Compound & System & Functional & Remark & (+1/0) CTL below the CBM [eV] & (0/−1) CTL below the CBM [eV] & (+1/0) CTL above the VBM [eV] & (0/−1) CTL above the VBM [eV] \\
\hline
N on O's site in amorphous In-Ga-Zn oxide (In:Ga:Zn = 5:1:3) & at an O site originally bonded to Zn at 1.90 Å, Zn at 2.10 Å, In at 2.11 Å, In at 2.15 Å & r2SCAN meta-GGA & a learned potential made the glass; not checked against measurements, and a related check on crystals missed; a single hole may be bound too weakly; one site in one model & 0.53 & 0.39 & 0.54 & 0.68 \\